DFT results

La2Cu2O5 (Pbam, No. 55) was studied in r²SCAN, where its volumetric mass density equals 7.21 g/cc, its formation energy with respect to competing phases equals 13 meV per atom and its cohesive energy per atom equals 5.71 eV atom⁻¹.
The (11-20) facet of KGa3Al2SnP6 (P3m1, No. 156) was studied in r²SCAN, where its specific surface energy equals 0.89 J/m².